DFT results

Q: What does optB88-vdW//rev-vdW-DF2 give for Al(C2H5)2Cp adsorbed on Al/Ru-terminated RuAl(110) (remark: the same calculation in rev-vdW-DF2 missed its lab check; an adsorbate's ring lies on the surface, and has nearly left its metal)?
A: The formation energy (against Al(C2H5)2Cp(g)) is -3.01 eV and the formation energy, ΔE_form, using solid Al, CH₄ gas and H₂ gas as references is 5.41 eV.